We ran PBE on rock-salt MgO (-1.2% isotropic strain within the (001) plane) and found that its lowest q = 0 optical phonon frequency ν_opt (minus sign if imaginary) is 341.3 cm-1, its relative permittivity εr (electronic contribution, averaged over directions) is 3.143, its polarization-averaged long-wavelength refractive index is 1.773 and its birefringence (ne − no) is 0.014. When unstrained MgO (Fm-3m) is measured, the electronic permittivity is 2.95 (square of refractive index) and the refractive index is 1.74 (mean index).
When Li1 Na1 O6 Ta2 (R3) (uniaxial strain ε = +1.5% along [1-100]) is calculated with PBEsol, the atomic volume is 11.4 A^3/atom.